Simulation summary

| Crystal | Space group | Method | Atomic volume [Å³ per atom] |
|---|---|---|---|
| LiCuFe2Te4 | I-42m | DFT (r2SCAN) | 26.9 |